Compound  Symmetry  Case  experiment  Method  Incompressibility [GPa]
GaAlP2  P3m1  on the lattice of GaAlAs2  -  SevenNet-l3i5+D3(BJ) (machine-learned potential)  45
Y$_2$ScAlN$_4$  Cm, #8  -  -  PET-OMAD-S+D3(BJ) (machine-learned potential)  180
rock-salt LaAs  Fm$\bar{3}$m, #225  -  bulk modulus 92 GPa  SevenNet-0 (machine-learned potential)  63
B$_2$NP  P$\bar{6}$m2, #187  -  -  rev-vdW-DF2  90
Cd4SSeTe2  P3m1, no. 156  -  -  MACE-MPA-0 (machine-learned potential)  38
Li$_4$AgInPb$_2$  R$\bar{3}$m, #166  -  -  PET-OMat-S (machine-learned potential)  34
TlGaSeTe  P3m1, #156  -  -  PET-OMAD-S+D3(BJ) (machine-learned potential)  33
PtSTe  F$\bar{4}$3m, #216  -  -  WC  49